Simulation summary

compound; space group; system; functional; remark; specific surface energy [J/m2]
Ag2Cr2SiS6(010) surface; C2/m; 5.1 Å film; r2SCAN+rVV10; "not the ground state; doubtful: it includes the strain energy of another functional's geometry"; 0.95